Simulation summary

hexagonal palladium silicide (Pd2Si) (P-62m, hexagonal), dissolved Ag, element-rich limits at μi = μi(pure element) or where a vacancy formation energy reaches zero, other compounds neglected by PBEsol on r2SCAN geometries (remark: not checked against measurements; this route is in doubt) → activation energy for interstitial diffusion at equilibrium under Pd-rich conditions, referenced to the most stable site 4.61 eV, activation energy for interstitial diffusion at equilibrium under Si-rich conditions, referenced to the most stable site 4.81 eV
tetragonal CuAl2 intermetallic (I4/mcm, tetragonal), randomly placed Nb atoms on Al sites, 11.9 defects per 100 lattice sites, i.e. 18% of the Al sublattice by DFT-PBEsol → typical nearest-neighbor distance d(Nb–Nb) 2.88 Å, typical dNN(Nb→Cu) 2.66 Å, typical dNN(Nb→Al) 2.72 Å, typical nearest-neighbor distance d(Cu–Cu) 2.39 Å, typical dNN(Cu→Al) 2.47 Å, typical nearest-neighbor distance d(Al–Al) 2.73 Å
pristine GaAs(110), surface As atom (bonded to 3 Ga, and to Ga of the adsorbate; 0.2 Å below the adsorbate-free surface's top heavy atom; one of 2 alike) beside reacted GaEt3 (split into C4H10Ga (on As) and C2H5 (on Ga)), adsorption density 0.74 nm⁻² by r2SCAN on r2SCAN+rVV10 geometries (remark: other products may be lower) → ground-state partial charge on As from Bader analysis -0.77 e, net Bader charge of the core-ionized arsenic atom, core-hole charge included -0.79 e, full span of initial-state As 3d5/2 XPS shifts within the set of like atoms (highest − lowest) 0.09 eV
trigonal Ni2Al3 intermetallic (P-3m1, trigonal), vacancy-mediated Cr diffusion, Ni-substitutional, in a pair with V_Ni, rich limits at Δμi = 0 or zero vacancy formation energy, whichever is reached first, without other compounds by PBEsol on r2SCAN geometries (remark: the same calculation in r2SCAN missed its lab check; an upper bound; diffusion in real samples may be far faster) → Q with thermal equilibrium vacancies (Ni-rich limit) 4.06 eV, Q with thermal equilibrium vacancies (Al-rich limit) 2.50 eV